Simulation summary

An O atom (bonded to 4 In; 3.24 Å from the defect) at interstitial H (charge -1; as H on metal; nearest metals In at 1.8 Å, Zn at 2.1 Å, Ga at 2.7 Å, Zn at 3.1 Å and Ga at 3.5 Å) in amorphous In-Ga-Zn-O (In:Ga:Zn = 3:2:1) was studied in LAK on r2SCAN geometries (remark: such values missed their lab check; a learned potential made the glass; usually not the lowest form at this charge), where its ¹⁷O C_Q equals -1.60 MHz.